First-principles data

Within PBEsol, a neutral C interstitial in ZrCr6P4 [P-6m2] (33-atom cell, from the pure elements) (remark: doubtful: the cells may be in different spin or electronic states, so their differences needn't come from the stated change) is found to have an E_form of 1.40 eV.
Within LDA, a V_Mo⁰ center in hexagonal GaMnMoC [P6₃mc, no. 186] (32-atom supercell, referenced to the pure elements) (remark: doubtful: it includes the strain energy of another functional's geometry) is found to have an E_form of 2.42 eV.